DFT results

## VSb2Se7 (P-1)
r²SCAN+rVV10 results
volume: 29.1 Å³/atom

## CuAu5Se3 (P1, no. 1)
r²SCAN+rVV10 results
volume: 20.7 Å³/atom

## SrMn2PtTe6 (P1, no. 1)
r2SCAN meta-GGA results
volume: 31.4 Å³/atom

## Ni3Cu (Pm-3m)
r2SCAN meta-GGA results
volume: 10.7 Å³/atom

## MgB50C2 (P-42m, no. 111)
r2SCAN meta-GGA results
volume: 7.3 Å³/atom

## CuGe3 (P-3m1)
r2SCAN meta-GGA results
volume: 20.0 Å³/atom

## CsPO3 (I-4)
r²SCAN0 results
volume: 18.4 Å³/atom

## LaZrO2 (P2/c, no. 13)
r2SCAN meta-GGA results
volume: 17.9 Å³/atom